Compound & Space group & Case & Functional & Result \\
\hline
La3Co3Ni3As5P & P2 & dopants on mutually distant sites & PET-OMat-S (machine-learned potential) & energy change ΔE on forming the pair from isolated defects 0.121 eV \\
In5GaP5Sb & Pmm2 & neutral In vacancy (site 5 of 5), 24 atoms per supercell & r2SCAN & mean outward displacement of first-shell atoms from the defect site -0.097 Å; maximum host-atom displacement 0.171 Å \\
Ag2TeI6 & P-31m & 2D slab, 2L & HISS+SOC & electron affinity (EA) 4.52 eV \\
Sn4Hg2Se2STe3 & Pm & - & PBEsol & formation energy from the elements -0.27 eV/atom \\